Calculated properties

With PBE, we obtain for a 2D form of Hf$_{2}$ZrSeS$_{5}$ (remark: doubtful: it includes the strain energy of another functional's geometry) a ΔE$_{mix}$ vs. isostructural 2D Hf$_{3}$SeS$_{5}$ and 2D Zr$_{3}$SeS$_{5}$ of 0.424 meV/atom.